First-principles data

At the GGA-PBEsol level, LaIr2SiAs [I4mm] shows a resistivity–mean free path product in the basal plane of 22.16 10⁻¹⁶ Ω m², a ρ0λ along c of 13.49 10⁻¹⁶ Ω m², a Poisson's ratio from the Hill-averaged bulk and shear moduli of 0.253, an aggregate compressional wave velocity VP of 4.912 km s⁻¹, an aggregate shear-wave velocity VS of 2.823 km s⁻¹ and a θD from elastic constants of 359.0 K.

According to vdW-DF2, TaAl [P63/mmc] has a resistivity–mean free path product in the basal plane of 9.313 10⁻¹⁶ Ω m² and a ρ0λ along c of 23.89 10⁻¹⁶ Ω m².

According to GGA-PBEsol, SrNiCuAl [R3m] has a resistivity–mean free path product in the basal plane of 8.812 10⁻¹⁶ Ω m², a Poisson's ratio from the Hill-averaged bulk and shear moduli of 0.295, an aggregate compressional wave velocity VP of 4.590 km s⁻¹, an aggregate shear-wave velocity VS of 2.476 km s⁻¹ and a θD from elastic constants of 303.9 K.

At the GGA-PBEsol level, Sc2Au2C [R-3m] shows a resistivity–mean free path product in the basal plane of 24.00 10⁻¹⁶ Ω m², a ρ0λ along c of 29.98 10⁻¹⁶ Ω m², a Poisson's ratio from the Hill-averaged bulk and shear moduli of 0.343, an aggregate compressional wave velocity VP of 4.207 km s⁻¹, an aggregate shear-wave velocity VS of 2.057 km s⁻¹ and a θD from elastic constants of 269.8 K.

According to GGA-PBEsol, LaY2TiO [P4/mmm] has a resistivity–mean free path product in the basal plane of 14.24 10⁻¹⁶ Ω m², a ρ0λ along c of 11.63 10⁻¹⁶ Ω m², a Poisson's ratio from the Hill-averaged bulk and shear moduli of 0.263, an aggregate compressional wave velocity VP of 4.884 km s⁻¹, an aggregate shear-wave velocity VS of 2.770 km s⁻¹ and a θD from elastic constants of 327.2 K.

According to r²SCAN, Ta2ZnC [R-3m] has a resistivity–mean free path product in the basal plane of 32.43 10⁻¹⁶ Ω m² and a ρ0λ along c of 27.36 10⁻¹⁶ Ω m².

According to GGA-PBEsol, BaPdP [P63/mmc] has a resistivity–mean free path product in the basal plane of 11.23 10⁻¹⁶ Ω m², a Poisson's ratio from the Hill-averaged bulk and shear moduli of 0.325, an aggregate compressional wave velocity VP of 4.244 km s⁻¹, an aggregate shear-wave velocity VS of 2.162 km s⁻¹ and a θD from elastic constants of 251.8 K.

At the GGA-PBEsol level, Zr2CO [R-3m] ([0001] axis strained uniaxially by +1%) shows a resistivity–mean free path product in the basal plane of 9.071 10⁻¹⁶ Ω m², a ρ0λ along c of 23.48 10⁻¹⁶ Ω m², an elastic strain energy of 0.864 meV per atom and a tension-positive uniaxial stress of 2.400 GPa.

At the r²SCAN level, MgYCu2 [P4/mmm] shows a resistivity–mean free path product in the basal plane of 10.94 10⁻¹⁶ Ω m² and a ρ0λ along c of 9.200 10⁻¹⁶ Ω m².

According to r²SCAN, V2IrC [R3m] has a resistivity–mean free path product in the basal plane of 13.41 10⁻¹⁶ Ω m² and a ρ0λ along c of 23.59 10⁻¹⁶ Ω m².

At the AM05 level, VIrGa [I4mm] shows a resistivity–mean free path product in the basal plane of 13.70 10⁻¹⁶ Ω m² and a ρ0λ along c of 7.641 10⁻¹⁶ Ω m².

At the r²SCAN level, MgNi2Ga [P4/mmm] shows a resistivity–mean free path product in the basal plane of 7.296 10⁻¹⁶ Ω m² and a ρ0λ along c of 8.603 10⁻¹⁶ Ω m².

At the GGA-PBEsol level, Hf2Zr3Cu [P4/mmm] shows a resistivity–mean free path product in the basal plane of 8.850 10⁻¹⁶ Ω m², a ρ0λ along c of 20.71 10⁻¹⁶ Ω m², a Poisson's ratio from the Hill-averaged bulk and shear moduli of 0.322, an aggregate compressional wave velocity VP of 4.190 km s⁻¹, an aggregate shear-wave velocity VS of 2.147 km s⁻¹ and a θD from elastic constants of 262.9 K.

According to r²SCAN, CoCuAl2 [P4/mmm] (using the TiCuAl2 cell parameters) (remark: doubtful: two programs disagree under PBEsol) has a resistivity–mean free path product in the basal plane of 13.57 10⁻¹⁶ Ω m².

At the r²SCAN level, CaNi2Si [R-3m] shows a resistivity–mean free path product in the basal plane of 6.827 10⁻¹⁶ Ω m² and a ρ0λ along c of 56.01 10⁻¹⁶ Ω m².

According to r²SCAN, L11 PtCu [R-3m] has a resistivity–mean free path product in the basal plane of 6.788 10⁻¹⁶ Ω m² and a ρ0λ along c of 15.48 10⁻¹⁶ Ω m².

According to GGA-PBEsol, ordered ScTe0.5Se0.5 [P-6m2] ([0001] axis strained uniaxially by +1.5%) has a resistivity–mean free path product in the basal plane of 21.54 10⁻¹⁶ Ω m², a ρ0λ along c of 15.42 10⁻¹⁶ Ω m², an elastic strain energy of 1.483 meV per atom and a tension-positive uniaxial stress of 1.163 GPa.

At the r²SCAN level, fluorite-type PtGa2 ([001] axis strained uniaxially by -1%) shows a resistivity–mean free path product in the basal plane of 8.000 10⁻¹⁶ Ω m², a ρ0λ along c of 8.409 10⁻¹⁶ Ω m², an elastic strain energy of 0.229 meV per atom and a tension-positive uniaxial stress of -0.478 GPa.

At the GGA-PBEsol level, ScTaC2 [R3m] shows a resistivity–mean free path product in the basal plane of 36.57 10⁻¹⁶ Ω m² and a ρ0λ along c of 28.73 10⁻¹⁶ Ω m².

At the GGA-PBEsol level, Ti2VAu [P4/mmm] shows a resistivity–mean free path product in the basal plane of 7.228 10⁻¹⁶ Ω m², a ρ0λ along c of 10.80 10⁻¹⁶ Ω m², a Poisson's ratio from the Hill-averaged bulk and shear moduli of 0.368, an aggregate compressional wave velocity VP of 4.869 km s⁻¹, an aggregate shear-wave velocity VS of 2.222 km s⁻¹ and a θD from elastic constants of 299.7 K.

According to GGA-PBEsol, CsCl-type RuAl ([111] axis strained uniaxially by -1.5%) has a resistivity–mean free path product in the basal plane of 5.524 10⁻¹⁶ Ω m², a ρ0λ along c of 5.444 10⁻¹⁶ Ω m², an elastic strain energy of 3.344 meV per atom and a tension-positive uniaxial stress of -5.558 GPa.

According to r²SCAN, Zr2AgCu [P4mm] (using the Ti2AgCu cell parameters) has a resistivity–mean free path product in the basal plane of 9.826 10⁻¹⁶ Ω m² and a ρ0λ along c of 11.88 10⁻¹⁶ Ω m².

At the GGA-PBEsol level, Mg3Rh2Cu [P4/mmm] shows a resistivity–mean free path product in the basal plane of 12.56 10⁻¹⁶ Ω m², a ρ0λ along c of 12.04 10⁻¹⁶ Ω m², a Poisson's ratio from the Hill-averaged bulk and shear moduli of 0.287, an aggregate compressional wave velocity VP of 5.266 km s⁻¹, an aggregate shear-wave velocity VS of 2.879 km s⁻¹ and a θD from elastic constants of 389.8 K.

According to r²SCAN, Mg2ZrCu [P4/mmm] has a resistivity–mean free path product in the basal plane of 8.036 10⁻¹⁶ Ω m² and a ρ0λ along c of 14.09 10⁻¹⁶ Ω m².

According to GGA-PBEsol, Sc2ZrAlC [P4/mmm] has a resistivity–mean free path product in the basal plane of 23.70 10⁻¹⁶ Ω m², a ρ0λ along c of 16.09 10⁻¹⁶ Ω m², a Poisson's ratio from the Hill-averaged bulk and shear moduli of 0.189, an aggregate compressional wave velocity VP of 7.722 km s⁻¹, an aggregate shear-wave velocity VS of 4.782 km s⁻¹ and a θD from elastic constants of 601.6 K.

According to r²SCAN, ZrPt2 [I4/mmm] has a resistivity–mean free path product in the basal plane of 14.30 10⁻¹⁶ Ω m² and a ρ0λ along c of 16.33 10⁻¹⁶ Ω m².

According to r²SCAN, LiGa2Ge [P4/mmm] has a resistivity–mean free path product in the basal plane of 8.554 10⁻¹⁶ Ω m², a ρ0λ along c of 6.523 10⁻¹⁶ Ω m², a Poisson's ratio from the Hill-averaged bulk and shear moduli of 0.361, an aggregate compressional wave velocity VP of 3.827 km s⁻¹, an aggregate shear-wave velocity VS of 1.783 km s⁻¹ and a θD from elastic constants of 234.5 K.

According to GGA-PBEsol, Ba2CuAgN [P4/mmm] has a resistivity–mean free path product in the basal plane of 21.07 10⁻¹⁶ Ω m², a ρ0λ along c of 12.39 10⁻¹⁶ Ω m², a Poisson's ratio from the Hill-averaged bulk and shear moduli of 0.293, an aggregate compressional wave velocity VP of 3.704 km s⁻¹, an aggregate shear-wave velocity VS of 2.003 km s⁻¹ and a θD from elastic constants of 231.3 K.

According to GGA-PBEsol, Nb2AlSb3 [P-4m2] has a resistivity–mean free path product in the basal plane of 47.43 10⁻¹⁶ Ω m², a ρ0λ along c of 61.05 10⁻¹⁶ Ω m², a Poisson's ratio from the Hill-averaged bulk and shear moduli of 0.224, an aggregate compressional wave velocity VP of 5.482 km s⁻¹, an aggregate shear-wave velocity VS of 3.271 km s⁻¹ and a θD from elastic constants of 397.2 K.

According to SCAN, Pt [Fm-3m] ([001] axis strained uniaxially by +3%) has a resistivity–mean free path product in the basal plane of 3.573 10⁻¹⁶ Ω m², a ρ0λ along c of 3.636 10⁻¹⁶ Ω m², an elastic strain energy of 5.341 meV per atom and a tension-positive uniaxial stress of 4.560 GPa.

According to GGA-PBEsol, Zr2CAs [R3m] (using the Ti2CAs cell parameters) has a resistivity–mean free path product in the basal plane of 12.05 10⁻¹⁶ Ω m² and a ρ0λ along c of 7.310 10⁻¹⁶ Ω m².

At the GGA-PBEsol level, TaGaAl2 [I4/mmm] shows a resistivity–mean free path product in the basal plane of 47.37 10⁻¹⁶ Ω m², a ρ0λ along c of 55.45 10⁻¹⁶ Ω m², a Poisson's ratio from the Hill-averaged bulk and shear moduli of 0.203, an aggregate compressional wave velocity VP of 5.895 km s⁻¹, an aggregate shear-wave velocity VS of 3.598 km s⁻¹ and a θD from elastic constants of 474.1 K.